MgSbTe2Cl (space group C2/m) by LDA => theoretical smallest valence-to-conduction band gap at the same k-point 1.049 eV